{"formula": "hydroxylated (101) face of α-cristobalite SiO2 with 4.9 OH nm⁻² present as single silanols", "case": "band of the symmetric Si-Cl stretch of Cl bonded to Si (one mode per cell) at the reacting site after the step O-SiMe3* + SiCl4 → O-SiCl3* + SiMe3Cl (earlier: SiMe3(NMe2) binds at O-H and loses NMe2 as HNMe2), 1.6 nm² cell", "xc": "r2SCAN+rVV10", "remark": "such values missed their lab check in r2SCAN+rVV10; the product may have lower forms; less sure, as it couples to atoms that were held", "harmonic wavenumber [1/cm]": 456, "vibrational wavenumber in the harmonic approximation with hydrogen exchanged for deuterium [1/cm]": 455}